Computed values

compound & case & functional & remark & result \\
\hline
Ag_Ta in a-Ta$_{39}$Al$_{14}$N$_{47}$ & averaged over sites & RPBE on r2SCAN geometries & not checked against measurements; a learned potential made the glass; some hops differ from the host atom's; some hops don't start from their lowest state; only 2 sites gave a value; sites were chosen for an easy hop of the host's atom & vacancy binding energy, E$_b$, with a neighbouring Ta vacancy (positive if attractive) -0.43 eV; activation energy of the vacancy hop relative to that of Ta itself (difference in barriers minus vacancy binding) -0.81 eV \\
In_Ta in a-Cu$_{50}$Ta$_{50}$ & averaged over sites & DFT (r2SCAN) & not checked against measurements; a learned potential made the glass; only 2 sites gave a value; sites were chosen for an easy hop of the host's atom & vacancy binding energy, E$_b$, with a neighbouring Ta vacancy (positive if attractive) 0.43 eV; vacancy exchange barrier with a neighboring Ta vacancy 0.18 eV \\
Cu_Ta in a-Ta$_{50}$Si$_{20}$N$_{30}$ & averaged over sites & PBEsol on r2SCAN geometries & not checked against measurements; a learned potential made the glass; only 1 site gave a value; sites were chosen for an easy hop of the host's atom & vacancy binding energy, E$_b$, with a neighbouring Ta vacancy (positive if attractive) -0.49 eV \\
B on Ta's site in amorphous Ta39Al14N47 & mean over sites & RPBE on r2SCAN geometries & not checked against measurements; a learned potential made the glass; only 1 site gave a value; sites were chosen for an easy hop of the host's atom & vacancy binding energy, E$_b$, with a neighbouring Ta vacancy (positive if attractive) -0.31 eV; activation energy of the vacancy hop relative to that of Ta itself (difference in barriers minus vacancy binding) -0.18 eV \\
Au_Ta in a-Ta$_{39}$Al$_{14}$N$_{47}$ & averaged over sites & RPBE on r2SCAN geometries & not checked against measurements; a learned potential made the glass; some hops differ from the host atom's; some hops don't start from their lowest state; sites were chosen for an easy hop of the host's atom & vacancy binding energy, E$_b$, with a neighbouring Ta vacancy (positive if attractive) -0.27 eV; activation energy of the vacancy hop relative to that of Ta itself (difference in barriers minus vacancy binding) -0.66 eV \\